pristine Ge(001)(2×1), band of the symmetric Si-Cl stretch of Cl bonded to Si (one mode per cell) at the reacting site after the step SiH2Cl2(g) → SiHCl2* + H* (at the two atoms of one dimer (bare Ge and bare Ge)), 2.6 nm² surface cell; PBEsol (remark: not checked against measurements; the product may have lower forms); out-of-plane IR intensity per cell: 38 km/mol
amorphous SiO2 with a surface OH density of 4.1 nm⁻², band of the O-H stretch of hydrogen-bonded OH bonded to Si (the 2nd highest in wavenumber of 3 such; one mode per cell) at the reacting site before the step O-H* + (O)2Hf(NEtMe)2* → (O)3Hf(NEtMe)* + HNEtMe (earlier: Hf(NEtMe)4 binds at O-H and loses NEtMe as HNEtMe, then the grafted group loses NEtMe as HNEtMe to another O-H), 1.5 nm² surface cell; rev-vdW-DF2 (remark: not checked against measurements; one small patch, and a learned potential made the glass); out-of-plane IR intensity per cell: 21 km/mol
wurtzite AlN, W substitutional on Al, charge 0, spin 3/2, about Cs symmetry, nucleus: Al with 4 N at 1.86 to 1.90 Å, 3.31 Å from the atom with the most spin, mean of 2 alike; r2SCAN on HSE06 geometries (remark: the ground state is unsure); ²⁷Al nuclear quadrupole coupling constant (NQCC): 2.28 MHz; net unpaired spin inside the atomic Voronoi polyhedron: 0.013 electrons
O vacancy close to the interface between Al2O3 and 4H-SiC(0001), 0.5 Å into the amorphous Al2O3 from interface 2, the C face, (000-1), of 4H-SiC against Al2O3, total charge +1, reaction: H in the O vacancy → the vacancy + H on a nearby anion; r2SCAN + transition-state theory with a kT/h prefactor (remark: one path at one site in one model; the products have a lower arrangement; not checked against measurements); log10 of the ZPE-corrected reverse rate constant in s⁻¹ at 125 °C: 10.1; log10 of the ZPE-corrected reverse rate constant in s⁻¹ at 400 °C: 11.5